[PBEsol on HSE06 geometries] rutile SnO2 (space group P42/mnm), Tc on Sn's site, charge +1, spin 1, about C2h symmetry, nucleus: Tc with 6 O at 1.94 to 1.99 Å, part of the defect and with the most spin (remark: transition-metal guests' couplings missed their lab check; the orbital term is left out, and may be large): isotropic hyperfine coupling constant a_iso of ⁹⁹Tc = -182 MHz, technetium-99 anisotropic hyperfine coupling b (A∥ = a + 2b) = 54.4 MHz